Crystal & System & Functional & Remark & Isotropic ²⁹Si hyperfine coupling a [MHz] & Axial ²⁹Si hyperfine coupling b (A∥ = a + 2b) [MHz] \\
\hline
elemental silicon & Cr$_{i}$-B$_{Si}$ associate, charge 0, spin 5/2, about C3v symmetry, nucleus: Si with 4 Si at 2.36 to 2.41 Å and 1 Cr at 2.79 Å, 2.79 Å from the atom with the most spin, mean of 3 alike & HSE06 & the isotropic part lacks core polarization & -0.56 & -1.31 \\
4H-carborundum & H$_{i}$-V$_{Si}$ associate, 4H polytype, charge -2, spin 1/2, on the quasi-cubic site of Si, about C1 symmetry, nucleus: Si with 4 C at 1.84 to 1.90 Å, 1.84 Å from the atom with the most spin & r2SCAN on HSE06 geometries & the isotropic part lacks core polarization & 30.2 & 1.23 \\
beta-trisilicon tetranitride & Fe$_{i}$, charge +2, spin 2, about Ci symmetry, nucleus: Si with 4 N at 1.72 to 1.78 Å, 3.47 Å from the atom with the most spin, mean of 2 alike, the highest in isotropic coupling's size of 3 such & r2SCAN on HSE06 geometries & the isotropic part lacks core polarization & 0.65 & -0.32 \\